DFT results

Ba4As2S (Fd-3m); DFT-PBEsol; volume 42.6 Å³/atom
Ir$_2$PuSi$_2$ (P4/nmm); MACE-MPA-0 (machine-learned potential) (remark: not the ground state); volume 17.1 Å³/atom